DFT results

Task: estimate the PBEsol result for Si: the Si(001) surface with 1 C and 2 H added, and 2 Si removed, structure 9b166e.
Answer: total energy change from the initial state -0.63 eV

Q: What does DFT-r2SCAN give for HfO2: monoclinic HfO2 with 2 C and 1 N added, and 1 O removed, in charge state +1, structure cf6d2d?
A: The total energy change from the initial state is -2.28 eV.